Q: What does r2SCAN meta-GGA give for GaCoV₂ (P4/mmm, No. 123)?
A: The reflectivity at 450 nm is 58 %, the reflectivity at 550 nm is 56 %, the reflectivity at 633 nm is 58 % and the reflectivity at 650 nm is 58 %.

Task: estimate the r2SCAN meta-GGA result for CuGaGe13Si17 (Pm).
Answer: Cu 3d electron count per atom (filled states) 9.7, centre of gravity of the occupied Cu 3d states with respect to the Fermi energy -3.48 eV, Ga 4s electron count per atom (filled states) 1.2, centre of gravity of the occupied Ga 4s states with respect to the Fermi energy -6.51 eV, Ga 4p electron count per atom (filled states) 1.9 and centre of gravity of the occupied Ga 4p states with respect to the Fermi energy -3.47 eV

Task: estimate the r²SCAN + spin-orbit coupling result for lithium oxalate (P2₁/c, No. 14).
Answer: valence-band spin splitting 0.00 meV, α (VB spin splitting) 0.00 eV Å, conduction-band spin splitting 0.00 meV and spin-splitting coefficient α for conduction electrons 0.00 eV Å

Q: What does r2SCAN meta-GGA give for yttrium calcium oxyborate (Cm, No. 8)?
A: The 44 component of the elastic stiffness tensor in Voigt notation is 28.5 GPa, the 55 component of the elastic stiffness tensor in Voigt notation is 46.9 GPa, the 66 component of the elastic stiffness tensor in Voigt notation is 55.8 GPa, the 15 component of the elastic stiffness tensor in Voigt notation is 5.0 GPa, the 25 component of the elastic stiffness tensor in Voigt notation is 0.6 GPa and the 35 component of the elastic stiffness tensor in Voigt notation is 4.3 GPa.

Q: What does r2SCAN meta-GGA give for Np₂BaCsO₇ (P4/mmm, No. 123)?
A: The net spin moment with SOC is 0.84 μB per formula unit.

Task: estimate the r2SCAN meta-GGA result for Ba2NpZrO6 (C2/m).
Answer: minimum Zr–O interatomic distance 2.11 Å, minimum Np–O interatomic distance 2.24 Å and minimum Ba–O interatomic distance 2.72 Å

Q: What does r2SCAN meta-GGA give for HgBaNa₂F₈ (P2/m, No. 10)?
A: The electron band mass is 32.00 m_0.

Task: estimate the r²SCAN+rVV10 result for EuBaSiS₄ (P2₁/m, No. 11).
Answer: volume per atom 24.9 Å^3/atom

Q: What does r2SCAN meta-GGA give for InLi₂ (Cmcm, No. 63)?
A: The wavelength of the dip in reflectivity is 520 nm and the dip reflectivity R_dip is 42 %.

Task: estimate the r²SCAN+rVV10 result for C₈H₁₄O₂N₂ (P1̄, No. 2).
Answer: minimum H–N interatomic distance 1.03 Å, minimum C–H interatomic distance 1.09 Å, minimum C–O interatomic distance 1.24 Å and minimum C–N interatomic distance 1.33 Å

Task: estimate the r²SCAN + spin-orbit coupling result for Ba3TeO6 (R-3).
Answer: valence-band spin splitting 0.00 meV, α (VB spin splitting) 0.00 eV Å, conduction-band spin splitting 0.00 meV and spin-splitting coefficient α for conduction electrons 0.00 eV Å

Task: estimate the r2SCAN meta-GGA result for TiCe₂Ca₃P₆ (C2/m, No. 12).
Answer: ΔE(VB1–VB2) 0.00 eV

Task: estimate the r²SCAN+rVV10 shifted to the HSE06 gap result for AsSF (P2₁/m, No. 11).
Answer: long-wavelength refractive index 2.19, clamped-ion dielectric permittivity ε(∞) 4.78, refractive index at a wavelength of 589 nm 2.29, optical birefringence (λ → ∞) 0.634, optical birefringence at 589 nm 0.737 and Abbe coefficient 16

Q: What does r2SCAN meta-GGA give for PdRuLa₂N (P4/mmm, No. 123)?
A: The resistivity × MFP, worst axis is 25.4 ×10⁻¹⁶ Ω m².

Q: What does r2SCAN meta-GGA give for PdLi₂TeO₆ (Pnn2, No. 34)?
A: The average partial charge on lithium by Bader partitioning is 0.91 e, the average partial charge on palladium by Bader partitioning is 1.55 e, the average partial charge on tellurium by Bader partitioning is 3.37 e and the average partial charge on oxygen by Bader partitioning is -1.12 e.

Task: estimate the r²SCAN+rVV10 shifted to the HSE06 gap result for C₈H₁₄O₄ (P2₁/c, No. 14).
Answer: long-wavelength refractive index 1.54, clamped-ion dielectric permittivity ε(∞) 2.36, refractive index at a wavelength of 589 nm 1.55, optical birefringence (λ → ∞) 0.123, optical birefringence at 589 nm 0.131 and Abbe coefficient 62